Computed values

[DFT-r2SCAN] low-density a-InGaZnO₄ (ρ = 5.24 g/cm³), O atom (bonded to 2 In and 1 Ga; 2.88 Å from the defect) at interstitial H (charge -1; as a hydroxyl; nearest metals Ga at 2.5 Å, In at 2.8 Å, Zn at 3.1 Å, Ga at 3.2 Å and Zn at 5.4 Å) (remark: not checked against measurements; a learned potential made the glass; it may ionize in a larger cell; metals trap two of the electrons, and in HSE06 such forms are almost never as stable as charge +1; includes a lasting rearrangement of the glass; without the cell's charged background, about 0.2 eV higher per unit of positive charge; with the core hole its sign may differ): initial-state contribution to the O 1s binding energy shift from the average over O atoms in the defect-free film = -0.34 eV, change in the atom's initial-state O 1s binding energy on introducing the defect = -0.75 eV